First-principles data

CsYCdSe3 in Cmcm, holes | HSE06 with spin–orbit coupling | absolute Seebeck coefficient S(T = 900 K) at doping level N = 1e+18 cm⁻³: 665 μV K⁻¹ | absolute Seebeck coefficient S(T = 900 K) at doping level N = 1e+19 cm⁻³: 467 μV K⁻¹ | absolute Seebeck coefficient S(T = 900 K) at doping level N = 1e+20 cm⁻³: 274 μV K⁻¹ | absolute Seebeck coefficient S(T = 900 K) at doping level N = 1e+21 cm⁻³: 108 μV K⁻¹
KNaO₄S in P3m1, No. 156, free holes | HSE06 with spin–orbit coupling (remark: The holes are so heavy that they may hop rather than move in bands, which the calculation assumes) | absolute Seebeck coefficient S(T = 900 K) at doping level N = 1e+18 cm⁻³: 891 μV K⁻¹ | absolute Seebeck coefficient S(T = 900 K) at doping level N = 1e+19 cm⁻³: 692 μV K⁻¹ | absolute Seebeck coefficient S(T = 900 K) at doping level N = 1e+20 cm⁻³: 494 μV K⁻¹ | absolute Seebeck coefficient S(T = 900 K) at doping level N = 1e+21 cm⁻³: 296 μV K⁻¹